DFT results

compound & system & theory & remark & net Rh growth per cycle (300 °C) [atoms/nm²] \\
\hline
plasma-free ALD of Rh metal on Rh(111) with [RhCl(PF3)2]2 and O2 & doses: 10 Pa for 2 s then 100 Pa for 10 s, with 5 s purges & a mean-field microkinetic model on r2SCAN+rVV10//rev-vdW-DF2 (worse than guessing on published processes) & this model missed its lab check; the slab's lower magnetic state isn't used; no growth of Rh, with solid RhO2 favoured; that may be false, as this functional puts deposition too far uphill & 0.00 \\